Computed values

Calculations on the AlRhFeTi(111) surface (F-43m) (outermost layer Ti, subsurface Rh, from the bulk band edges) with DFT (r2SCAN) yield an ionisation energy of 3.21 eV.
Calculations on the Ca2Sr2P2O(101) surface (I4/mmm) (outermost layer a half-occupied layer of CaO, subsurface Sr, from the bulk band edges) with DFT (r2SCAN) yield an ionisation energy of 2.61 eV.